DFT results

compound	system	method	remark	indium-115 quadrupolar coupling C_Q [MHz]
InGaZnO4 in the amorphous state	In atom (bonded to 5 O and 1 H; to 5 O without the defect; 1.88 Å from the defect) at an O vacancy holding one H (charge -1; as H on metal; the missing O was bonded to 3 In; nearest metals In at 1.9 Å, In at 2.0 Å, In at 2.2 Å, Zn at 3.0 Å and In at 3.1 Å)	HSE06 on r²SCAN geometries	such values missed their lab check, which had only other elements; a learned potential made the glass; it may ionize in a larger cell; metals trap two of the electrons, and in HSE06 such forms are almost never as stable as charge +1	167